According to ωB97X-D3(BJ), the transition state of the gas-phase oxidative addition Mo(CH2CHCH2)Cp(CO) + Si2H6 → Mo(CH2CHCH2)(SiH3)2Cp(CO) (singlet path, step 1 of 2) has a scissile Si–Si bond distance of 2.35 Å, a Si–Si Mayer bond order (breaking bond) of 0.88, an internuclear distance R(Mo–Si) for the shorter bond formed on going from reactants to products of 3.08 Å, a bond order from Mayer analysis of the shorter Mo–Si bond formed on going from reactants to products of 0.19, a Mo–Si bond length (longer bond formed by the reaction) of 3.25 Å and a MBO of the longer Mo–Si bond formed by the reaction of 0.14.
According to B3LYP-D4/C-PCM, the intermediate in the aqueous oxidation of the Si-Si bond of SiH2(OH)-SiH2OH (a cluster model of silicon) by peracetic acid (3 further explicit waters, etchant at 1 mol/L, multistep oxidation; at this point: adduct) has a Si–Si distance to the leaving group of 2.379 Å.
According to B3LYP-D4/C-PCM, the second transition state in the aqueous cleavage of the Si-Si bond of Si(SiH3)3-SiH3 (a cluster model of silicon) by HF2⁻ (3 further explicit waters, etchant at 1 mol/L, associative path; at this point: Si-Si breaks and H transfer) has a Si–Si distance to the leaving group of 3.388 Å and an imaginary-mode frequency νi (magnitude) of 62 cm⁻¹.
At the B3LYP-D4/C-PCM level, the second transition state in the aqueous cleavage of the Si-Si bond of Si(SiH3)F2-SiH3 (a cluster model of silicon) by water (helped by F⁻) (3 further explicit waters, etchant at 1 mol/L, associative path; at this point: Si-Si breaks) shows a Si–Si distance to the leaving group of 3.747 Å and an imaginary-mode frequency νi (magnitude) of 141 cm⁻¹.
At the B3LYP-D4/C-PCM level, the transition state in the aqueous oxidation of the Si-Si bond of Si(OH)3-SiH3 (a cluster model of silicon) by Cl2 (3 further explicit waters, etchant at 1 mol/L, one-step oxidation; at this point: 2 Si-Cl bonds form, Si-Si breaks and Cl-Cl breaks) shows a Si–Si distance to the leaving group of 2.538 Å, an imaginary-mode frequency νi (magnitude) of 215 cm⁻¹, a Si···Cl distance for the bond being formed of 2.978 Å and an angle of the bond being formed to the leaving-group bond of 58 deg.
At the B3LYP-D4/C-PCM level, the second transition state in the aqueous cleavage of the Si-Si bond of Si(AsH2)(SiH3)(OH)-SiH3 (a cluster model of silicon with arsenic) by HF (3 further explicit waters, etchant at 1 mol/L, associative path; at this point: Si-Si breaks and 2 H transfers) shows a Si–Si distance to the leaving group of 3.444 Å and an imaginary-mode frequency νi (magnitude) of 80 cm⁻¹.
At the B3LYP-D4/C-PCM level, the third transition state in the aqueous cleavage of the Si-Si bond of Si(OH)3-SiH3 (a cluster model of silicon) by water (helped by F⁻) (3 further explicit waters, etchant at 1 mol/L, associative path; at this point: 3 H transfers) shows a Si–Si distance to the leaving group of 4.108 Å and an imaginary-mode frequency νi (magnitude) of 889 cm⁻¹.
According to B3LYP-D4/C-PCM, the second transition state in the aqueous oxidation of the Si-Si bond of Si(SiH3)2(OH)-SiH3 (a cluster model of silicon) by peracetic acid with HF (3 further explicit waters, etchant at 1 mol/L, its parts already together, multistep oxidation; at this point: Si-O forms, Si-Si breaks and O-O breaks) has a Si–Si distance to the leaving group of 2.424 Å and an imaginary-mode frequency νi (magnitude) of 342 cm⁻¹.
According to B3LYP-D4/C-PCM, the second transition state in the aqueous cleavage of the Si-Si bond of SiH(SiH3)2-SiH3 (a cluster model of silicon) by water (3 further explicit waters, in pure water, direct path with no adduct; at this point: 2 H transfers) has a Si–Si distance to the leaving group of 3.983 Å and an imaginary-mode frequency νi (magnitude) of 859 cm⁻¹.
According to B3LYP-D4/C-PCM, the first intermediate in the aqueous cleavage of the Si-Si bond of SiF3-SiH3 (a cluster model of silicon) by OH⁻ (3 further explicit waters, etchant at 1 mol/L, associative path; at this point: adduct) has a Si–Si distance to the leaving group of 2.346 Å, a length of the new Si-O bond of 1.856 Å and an angle between the newly bound group and the leaving group at the reaction center of 92 deg.
At the B3LYP-D4/C-PCM level, the second transition state in the aqueous oxidation of the Si-Si bond of Si(SiH3)F2-SiH3 (a cluster model of silicon) by Cl2 (3 further explicit waters, etchant at 1 mol/L, multistep oxidation; at this point: Si-Cl forms, Si-Si breaks and Cl-Cl breaks) shows a Si–Si distance to the leaving group of 2.435 Å and an imaginary-mode frequency νi (magnitude) of 99 cm⁻¹.
At the B3LYP-D4/C-PCM level, the first intermediate in the aqueous cleavage of the Si-Si bond of Si(AsH2)(SiH3)(OH)-SiH3 (a cluster model of silicon with arsenic) by OH⁻ (3 further explicit waters, etchant at 1 mol/L, associative path; at this point: adduct) shows a Si–Si distance to the leaving group of 2.347 Å.
According to B3LYP-D4/C-PCM, aqueous-phase SiH2(OH)-SiH(SiH3)2 (reactant state, dash marks the bond to be attacked) has a Si–Si distance to the leaving group of 2.350 Å.
At the B3LYP-D4/C-PCM level, the first transition state in the aqueous oxidation of the Si-Si bond of SiH2(OH)-SiH2SiH3 (a cluster model of silicon) by peracetic acid (3 further explicit waters, etchant at 1 mol/L, multistep oxidation; at this point: Si-O forms and 3 H transfers) shows a Si–Si distance to the leaving group of 2.349 Å, an imaginary-mode frequency νi (magnitude) of 568 cm⁻¹, a Si···O distance for the bond being formed of 2.049 Å and an angle of the bond being formed to the leaving-group bond of 86 deg.
At the B3LYP-D4/C-PCM level, the second intermediate in the aqueous cleavage of the Si-Si bond of Si(SiH3)2(OH)-SiH3 (a cluster model of silicon) by HF2⁻ (4 further explicit waters, etchant at 1 mol/L, associative path; at this point: with the bond broken and a new group on the center) shows a Si–Si distance to the leaving group of 3.984 Å, a length of the new Si-F bond of 1.653 Å and an angle between the newly bound group and the leaving group at the reaction center of 178 deg.
According to B3LYP-D4/C-PCM, the third transition state in the aqueous cleavage of the Si-Si bond of Si(SiH3)(OH)F-SiH3 (a cluster model of silicon) by OH⁻ (3 further explicit waters, etchant at 1 mol/L, associative path; at this point: H transfer) has a Si–Si distance to the leaving group of 4.157 Å and an imaginary-mode frequency νi (magnitude) of 761 cm⁻¹.
According to B3LYP-D4/C-PCM, the second transition state in the aqueous oxidation of the Si-Si bond of Si(SiH3)(NH2)(OH)-SiH3 (a cluster model of silicon with nitrogen) by peracetic acid (3 further explicit waters, etchant at 1 mol/L, multistep oxidation; at this point: 2 Si-O bonds form, Si-Si breaks and O-O breaks) has a Si–Si distance to the leaving group of 2.454 Å, an imaginary-mode frequency νi (magnitude) of 486 cm⁻¹, a Si···O distance for the bond being formed of 2.880 Å and an angle of the bond being formed to the leaving-group bond of 98 deg.
According to B3LYP-D4/C-PCM, the third transition state in the aqueous cleavage of the Si-Si bond of SiF2-Si on an edge of a ten-atom cage cut from silicon and capped with H, as on a (100) face (a cluster model of silicon) by F⁻ (3 further explicit waters, etchant at 1 mol/L, associative path; at this point: H transfer) has a Si–Si distance to the leaving group of 4.217 Å and an imaginary-mode frequency νi (magnitude) of 729 cm⁻¹.
At the B3LYP-D4/C-PCM level, the first transition state in the aqueous cleavage of the Si-Si bond of Si(BH3⁻)(SiH3)(OH)-SiH3 (a cluster model of silicon with boron) by OH⁻ (3 further explicit waters, etchant at 1 mol/L, associative path; at this point: Si-O forms) (remark: continuum solvation is poor at so high a charge) shows a Si–Si distance to the leaving group of 2.450 Å, an imaginary-mode frequency νi (magnitude) of 130 cm⁻¹, a Si···O distance for the bond being formed of 2.204 Å and an angle of the bond being formed to the leaving-group bond of 167 deg.
According to B3LYP-D4/C-PCM, the first transition state in the aqueous cleavage of the Si-Si bond of Si(SiH3)2(OH)-SiH3 (a cluster model of silicon) by water (4 further explicit waters, in pure water, associative path; at this point: Si-O forms and 2 H transfers) has a Si–Si distance to the leaving group of 2.360 Å, an imaginary-mode frequency νi (magnitude) of 450 cm⁻¹, a Si···O distance for the bond being formed of 1.890 Å and an angle of the bond being formed to the leaving-group bond of 92 deg.
At the B3LYP-D4/C-PCM level, the first transition state in the aqueous cleavage of the Si-Si bond of Si(SiH3)(PH2)(OH)-SiH3 (a cluster model of silicon with phosphorus) by HF (3 further explicit waters, etchant at 1 mol/L, associative path; at this point: Si-F forms and 2 H transfers) shows a Si–Si distance to the leaving group of 2.353 Å, an imaginary-mode frequency νi (magnitude) of 448 cm⁻¹, a Si···F distance for the bond being formed of 1.948 Å and an angle of the bond being formed to the leaving-group bond of 89 deg.
At the B3LYP-D4/C-PCM level, the second intermediate in the aqueous cleavage of the Si-Si bond of Si(SiH3)(OH)2-SiH3 (a cluster model of silicon) by HF2⁻ (3 further explicit waters, etchant at 1 mol/L, associative path; at this point: with the bond broken and a new group on the center) shows a Si–Si distance to the leaving group of 4.148 Å, a length of the new Si-F bond of 1.631 Å and an angle between the newly bound group and the leaving group at the reaction center of 142 deg.
According to B3LYP-D4/C-PCM, the second intermediate in the aqueous cleavage of the Si-Si bond of SiH(OH)-SiH2 in the ring SiH(OH)(SiH2)3 (a cluster model of amorphous silicon) by OH⁻ (3 further explicit waters, etchant at 1 mol/L, associative path; at this point: with the bond broken and a new group on the center) has a Si–Si distance to the leaving group of 4.608 Å.
At the ωB97X-D3(BJ) level, Si(CH3)4 + SiH4 → CH3Si(CH3)2SiH3 + CH4 (silylation, gas phase) shows a Si-Si distance (new bond in the first product) of 2.33 Å, a Si-Si Mayer bond order (new bond in the first product) of 0.93, a Hirshfeld charge of the reaction-site Si atom in the first product of 0.29 e, a r(H–C) for the bond formed in the second product of 1.10 Å and a Mayer's bond order for the new hydrogen-carbon bond in the second-listed product of 1.00.
At the B3LYP-D4/C-PCM level, the third intermediate in the aqueous cleavage of the Si-Si bond of SiH3-SiH3 (a cluster model of silicon) by F⁻ with NH4⁺ (3 further explicit waters, etchant at 1 mol/L, its parts already together, associative path; at this point: with the bond broken and a new group on the center) shows a Si–Si distance to the leaving group of 4.243 Å.
At the B3LYP-D4/C-PCM level, the third transition state in the aqueous cleavage of the Si-Si bond of Si(GeH3)2(OH)-SiH3 (a cluster model of SiGe) by F⁻ (3 further explicit waters, etchant at 1 mol/L, associative path; at this point: H transfer) shows a Si–Si distance to the leaving group of 4.080 Å and an imaginary-mode frequency νi (magnitude) of 812 cm⁻¹.
According to B3LYP-D4/C-PCM, the second transition state in the aqueous cleavage of the Si-Si bond of Si(OSiH3)(SiH3)(OH)-SiH3 (a cluster model of silicon with oxygen) by HF2⁻ (3 further explicit waters, etchant at 1 mol/L, associative path; at this point: Si-Si breaks) has a Si–Si distance to the leaving group of 3.356 Å and an imaginary-mode frequency νi (magnitude) of 56 cm⁻¹.
At the B3LYP-D4/C-PCM level, the intermediate in the aqueous oxidation of the Si-Si bond of Si(SiH3)(PH2)(OH)-SiH3 (a cluster model of silicon with phosphorus) by peracetic acid (3 further explicit waters, etchant at 1 mol/L, multistep oxidation; at this point: adduct) shows a Si–Si distance to the leaving group of 2.370 Å.
According to B3LYP-D4/C-PCM, the transition state in the aqueous oxidation of the Si-Si bond of Si(OH)3-SiH3 (a cluster model of silicon) by ClO⁻ (3 further explicit waters, etchant at 1 mol/L, one-step oxidation; at this point: 2 Si-O bonds form, Si-Si breaks and O-Cl breaks) has a Si–Si distance to the leaving group of 2.349 Å, an imaginary-mode frequency νi (magnitude) of 128 cm⁻¹, a Si···O distance for the bond being formed of 2.299 Å and an angle of the bond being formed to the leaving-group bond of 79 deg.
At the B3LYP-D4/C-PCM level, the first intermediate in the aqueous cleavage of the Si-Si bond of Si(SiH3)(OH)2-SiH3 (a cluster model of silicon) by water (helped by F⁻) (3 further explicit waters, etchant at 1 mol/L, associative path; at this point: adduct) shows a Si–Si distance to the leaving group of 2.370 Å.
According to B3LYP-D4/C-PCM, the second transition state in the aqueous cleavage of the Si-Si bond of SiH2(OH)-Si(OH)3 (a cluster model of silicon) by HF2⁻ (3 further explicit waters, etchant at 1 mol/L, associative path; at this point: Si-F forms) has a Si–Si distance to the leaving group of 2.353 Å, an imaginary-mode frequency νi (magnitude) of 153 cm⁻¹, a Si···F distance for the bond being formed of 2.249 Å and an angle of the bond being formed to the leaving-group bond of 78 deg.
According to B3LYP-D4/C-PCM, the first transition state in the aqueous cleavage of the Si-Si bond of Si(SiH3)(CH3)(OH)-SiH3 (a cluster model of silicon with carbon) by OH⁻ (3 further explicit waters, etchant at 1 mol/L, associative path; at this point: Si-O forms and H transfer) has a Si–Si distance to the leaving group of 2.352 Å, an imaginary-mode frequency νi (magnitude) of 810 cm⁻¹, a Si···O distance for the bond being formed of 2.899 Å and an angle of the bond being formed to the leaving-group bond of 71 deg.